Simulation summary

a Si vacancy decorated with 3 H atoms near the interface of Si₃N₄ on Si(001) (d_int = 1.2 Å (in Si, from interface #1)) was studied in HISS (remark: one site in one model; includes a wider rearrangement of the stack; its rebonding leaves an atom further out short of a bond; a nearby site is lower; a lower state of another sort isn't counted; its depth differs with its charge; not checked against measurements), where its binding energy of 3 H atoms with respect to free atoms, positive for bound, Fermi level at the Si valence-band edge equals 8.96 eV.